DFT results

| Formula | Space group | Theory | Electron effective mass m* [m_e] |
|---|---|---|---|
| KCaClBr2 | Cmcm | GGA-PBEsol | 0.74 |
| MgSeO4 | Pmn21 | HLE17 | 0.69 |
| LiBeP | F-43m, #216 | DFT-LDA | 0.29 |
| CaCu2SiTe4 | I-42m | optB88-vdW | 0.58 |